Computed values

Cs<sub>2</sub>TiCl<sub>6</sub> (cesium hexachlorotitanate) in P-3m1 by r2SCAN → lowest ω<sub>opt</sub>(Γ) (< 0 if imaginary) 44.00 cm^-1, average high-frequency dielectric constant 3.173, orientationally averaged refractive index in the long-wavelength limit 1.781, birefringence Δn (n<sub>e</sub> − n<sub>o</sub>) -0.017
Ge<sub>2</sub>Sn<sub>5</sub>Si in Cmm2, -1.5% (001) biaxial strain by PBEsol → lowest ω<sub>opt</sub>(Γ) (< 0 if imaginary) 38.79 cm^-1
GaIn<sub>3</sub>As<sub>4</sub> in Pmm2 by PBEsol → lowest ω<sub>opt</sub>(Γ) (< 0 if imaginary) 46.99 cm^-1
PdPtH6 in R-3 by HSE06 → lowest ω<sub>opt</sub>(Γ) (< 0 if imaginary) 148.7 cm^-1
Zn<sub>3</sub>Hg<sub>3</sub>S<sub>4</sub>Se<sub>2</sub> in P3m1 by Stillinger-Weber (force field) → lowest ω<sub>opt</sub>(Γ) (< 0 if imaginary) 28.92 cm^-1
ZnPd<sub>3</sub> in Pm-3m by MACE-MPA-0 (machine-learned potential) → lowest ω<sub>opt</sub>(Γ) (< 0 if imaginary) 114.7 cm^-1
Ga<sub>4</sub>Cu<sub>2</sub>Fe in I4/mmm by HSE06 (remark: doubtful: a missing or small moment may come from starting with too little spin, or none) → lowest ω<sub>opt</sub>(Γ) (< 0 if imaginary) 76.40 cm^-1
Cd4MgBeSe5Te in Cm by HSE06 → lowest ω<sub>opt</sub>(Γ) (< 0 if imaginary) 35.61 cm^-1